First-principles data

r2SCAN+rVV10 gives Hf$_{0.5}$Zr$_{0.5}$O$_{2}$:Sr (Pca2₁, 3.12% cation-site substitution, 1.56% of O sites vacant for charge balance) (clamped to the polar phase's (111) plane at +2% biaxial strain, in its own lowest orientation, one quasi-random Zr16Hf15SrO63 cell) a mean Bader net atomic charge on strontium of 1.59 e, a mean Bader net atomic charge on hafnium of 2.73 e, a mean Bader net atomic charge on zirconium of 2.69 e and a mean Bader net atomic charge on oxygen of -1.36 e.